Task: estimate the RPBE + defect scattering theory result for interstitial O next to a vacancy of Al in Al2Ti in Cmmm (vacancy on the 2d Al site, with the a axis shorter than b) (remark: not checked against measurements).
Answer: average residual resistivity per at.% over crystal directions, dilute limit 38.3 μΩ cm per at.%

Task: estimate the r2SCAN result for the V_Si–He complex in rhodium silicide in Pnma (remark: not checked against measurements).
Answer: log10 of the vacancy-to-host-atom ratio at which half of the helium is trapped at 100 °C -34.9, log10 of the vacancy-to-host-atom ratio at which half of the helium is trapped at 400 °C -19.8 and log10 of the vacancy-to-host-atom ratio at which half of the helium is trapped at 800 °C -12.8